HSE06 hybrid DFT run on Al7 In1 N8 (Cm, #8), Si_i center, ordered alloy (remark: a lower state may be missing; the guest may have taken a host atom's site; not converged with the cell's size; the host's gap may be too narrow; this method missed its lab check) finished: transition level above valence band (+4/+2) = 2.62 eV, transition level below conduction band (+4/+2) = 1.93 eV
HSE06 + a hydrogenic model with r2SCAN's band mass run on tetragonal SnO, erbium-for-tin substitution (remark: an unsure finite-size correction; this method missed its lab check; 4f levels left out) finished: transition level above valence band (+1/0) = 0.33 eV, transition level below conduction band (+1/0) = 0.01 eV
HSE06 hybrid DFT run on beta-gallium oxide, Co_Ga center, lowest-energy configuration for each charge state (remark: the spin is unsure; not checked against measurements) finished: transition level above valence band (0/-1) = 2.48 eV, pressure coefficient of the transition level's height above the valence band (0/-1) = 51 meV/GPa, pressure coefficient of the transition level's depth below the conduction band (0/-1) = -5 meV/GPa
G0W0@r2SCAN + r2SCAN+rVV10 relaxation energies run on As1 Ge1 Se1 (Pnna, #52), P_i center (remark: a lower state may be missing; not converged with the cell's size; not checked against measurements) finished: transition level above valence band (0/-1) = 1.15 eV
DD-PBE0 on r2SCAN geometries run on interstitial Mo in amorphous Ga2O3, mean over the most stable site of each cell (remark: not checked against measurements; a learned potential made the glass) finished: transition level above valence band (+5/+4) = 1.95 eV
DD-RSH-CAM run on Ta3N5 (Cmcm), Hf on Ta's site, on the 4c site with 6 N neighbours at a mean 2.08 Å (remark: spin-orbit coupling matters here, and is left out; less sure for a partly filled d or f shell; this method missed its lab check) finished: transition level above valence band (+3/-1) = 0.84 eV, transition level below conduction band (+3/-1) = 1.46 eV
DD-r2SCAN run on β-silicon nitride, Re_Si center, net magnetization 0 μB (q = -1), 1 μB (q = -2), metastable geometry for q = -2 (remark: one charge is never the lowest (negative U)) finished: transition level above valence band (-1/-2) = 5.56 eV, transition level below conduction band (-1/-2) = 1.39 eV
DD-r2SCAN run on silicon, As_Si-Cl_i associate, lowest-energy configuration for each charge state (remark: the pair may not be bound) finished: transition level above valence band (+2/0) = 0.42 eV, pressure coefficient of the transition level's height above the valence band (+2/0) = -6 meV/GPa, pressure coefficient of the transition level's depth below the conduction band (+2/0) = -11 meV/GPa
dielectric-dependent range-separated hybrid r2SCAN run on substitutional defect Ge_Sn in an unsupported 1T-SnSe2 sheet one monolayer thick (remark: one charge is never the lowest in HSE06 (negative U); such values missed their lab check) finished: transition level above valence band (+2/+1) = 0.88 eV, transition level below conduction band (+2/+1) = 1.48 eV, transition level relative to the vacuum level (+2/+1) = -6.16 eV
HSE06 hybrid DFT run on free-standing single layer of 1T-PtS2 with one adsorbed titanium atom (remark: depends on the cell's size; the same atoms are lower as another defect; such values missed their lab check) finished: transition level above valence band (0/-1) = 2.55 eV, transition level below conduction band (0/-1) = 0.13 eV, transition level relative to the vacuum level (0/-1) = -4.46 eV
rev-vdW-DF2 run on Nb_W in freestanding 1L WS2 (2H phase, biaxial strain ε = +2%) (remark: such values missed their lab check) finished: transition level above valence band (+1/0) = -0.28 eV, transition level below conduction band (+1/0) = 1.73 eV, transition level relative to the vacuum level (+1/0) = -6.15 eV, transition level above valence band (0/-1) = 0.49 eV, transition level below conduction band (0/-1) = 0.96 eV, transition level relative to the vacuum level (0/-1) = -5.37 eV
r2SCAN meta-GGA run on monoclinic hafnium oxide, Zr_Hf-V_O associate, O site with Hf coordination number 4 and average bond distance 2.20 Å, supercell moment 0 μB for charge 0, 1 μB for charge -1 (remark: this method missed its lab check) finished: transition level above valence band (0/-1) = 4.31 eV, transition level below conduction band (0/-1) = 0.28 eV
DD-RSH-CAM run on h-boron nitride (P63/mmc, #194), Li_i center (remark: a lower state may be missing; this method missed its lab check) finished: transition level above valence band (+1/0) = 6.04 eV, transition level below conduction band (+1/0) = 0.69 eV
HSE06 hybrid DFT run on alpha-quartz silica (P3221, #154), Sc_Si center, total magnetic moment 1 μB for q = 0 and 0 μB for q = -1 finished: transition level above valence band (0/-1) = 1.44 eV, transition level below conduction band (0/-1) = 6.38 eV
HSE06 hybrid DFT run on potassium adatom on a free-standing trigonal-prismatic (2H) WSe2 monolayer (remark: depends on the cell's size; such values missed their lab check) finished: transition level above valence band (0/-1) = 2.37 eV, transition level below conduction band (0/-1) = -0.30 eV, transition level relative to the vacuum level (0/-1) = -3.10 eV
HSE06 hybrid DFT run on 4H-silicon carbide (P63mc, #186), In_C center, at the 2b Wyckoff position with 4 Si nearest neighbours, average distance 1.88 Å (remark: the host's gap may be too narrow; not checked against measurements) finished: transition level above valence band (0/-1) = 2.05 eV, transition level below conduction band (0/-1) = 1.09 eV
HSE06 hybrid DFT run on ZnInGaO4 (IGZO) (R3m), K replacing Zn (remark: a lower state may be missing; a charge may not be stable; the carriers may be the host's own; the host's gap may be too narrow; not checked against measurements) finished: transition level above valence band (+1/0) = 0.02 eV, transition level below conduction band (+1/0) = 3.02 eV
rev-vdW-DF2 run on Mo-substitutional In in freestanding ML 2H-MoS2 (remark: such values missed their lab check) finished: transition level above valence band (+1/0) = 0.07 eV, transition level below conduction band (+1/0) = 1.65 eV, transition level relative to the vacuum level (+1/0) = -6.09 eV, transition level above valence band (0/-1) = 1.02 eV, transition level below conduction band (0/-1) = 0.70 eV, transition level relative to the vacuum level (0/-1) = -5.14 eV
HSE06 on r2SCAN geometries run on interstitial Cu in amorphous MgSiO3, mean over the most stable site of each cell (remark: not checked against measurements; a learned potential made the glass) finished: transition level above valence band (+2/+1) = 1.14 eV, transition level above valence band (+1/-1) = 4.39 eV
r2SCAN+rVV10 with spin–orbit coupling run on In on Sn's site beside a vacancy of S in free-standing monolayer 1T-SnS2 (remark: such values missed their lab check) finished: transition level above valence band (+1/0) = 1.39 eV, transition level below conduction band (+1/0) = 0.57 eV, transition level relative to the vacuum level (+1/0) = -5.72 eV, transition level above valence band (0/-1) = 1.80 eV, transition level below conduction band (0/-1) = 0.16 eV, transition level relative to the vacuum level (0/-1) = -5.31 eV
r2SCAN with HSE06 band edges + a polaron self-interaction correction run on zinc-blende AlAs (F-43m), Ag on Al's site (remark: less sure for a partly filled d or f shell; may be too deep; a charge may not be stable) finished: transition level above valence band (-1/-2) = 1.34 eV, transition level below conduction band (-1/-2) = 0.75 eV
HSE06 hybrid DFT run on monoclinic ZrO2 (P21/c), Al on Zr's site, net spin 1 μB at charge 0 and 0 μB at charge -1 (remark: the same atoms are lower as another defect) finished: transition level above valence band (0/-1) = 0.95 eV, transition level below conduction band (0/-1) = 4.34 eV
r2SCAN meta-GGA run on N_O in amorphous In-Ga-Zn-O (In:Ga:Zn = 5:1:6), on O site, pre-defect bond distances to Ga/Zn/In = 1.82/1.85/2.06 Å (remark: a learned potential made the glass; not checked against measurements, and a related check on crystals missed; one site in one model) finished: transition level above valence band (+1/-1) = 0.61 eV
dielectric-dependent range-separated hybrid r2SCAN run on substitutional defect Ti_Zr in an unsupported 1T-ZrSe2 sheet one monolayer thick (remark: the defect holds the carrier little better than the perfect sheet does; such values missed their lab check) finished: transition level above valence band (+2/0) = -0.10 eV, transition level below conduction band (+2/0) = 1.93 eV, transition level relative to the vacuum level (+2/0) = -6.60 eV